alpha-cristobalite germania (P41212), biaxial ε_∥ = +0.8%, (100) plane; AK13; directional harmonic mean hole mass ⟨1/m_h*⟩⁻¹: 3.597 m_0
tetragonal FeHfInRh (P-42m); PBEsol; formation energy: -0.47 eV per atom
tetragonal AgAsMnTe4Zn (I-4), same cell size and shape as AgLiMnAsTe4; HSE06; calculated bandgap energy: 0.93 eV
CdZn3O4 (R-3m), +2% biaxial strain in the (0001) plane; SevenNet-0+D3(BJ) (machine-learned potential); atomic volume: 11.0 A^3/atom